First-principles data

According to r²SCAN+rVV10, a sheet of SnS2 (two layers, turned 180°, S over Sn) has an ionization energy of 7.0 eV.
According to hybrid DFT (HSE06), a sheet of BiSbSTe2 (two layers, turned 180°, Te over Te) (remark: doubtful) has an ionization energy of 5.2 eV.